Simulation summary

* cadmium manganese selenide (CdMnSe2) (Cm), +1.6% biaxial strain in the (001) plane, other dimensions held: DFT-LDA calculated band gap 0.50 eV
* AlGa2N2P (Imm2), +0.5% biaxial strain in the (010) plane: hybrid DFT (HSE06) calculated band gap 1.14 eV
* As2Se6Sn3 (P-3): PET-MAD-S 1.6 (machine-learned potential) lowest optical phonon at the zone centre (negative if imaginary) 43.16 cm⁻¹
* MoPt3Co2 intermetallic (P-6m2): DFT (PBEsol) volume 13.8 Å³/atom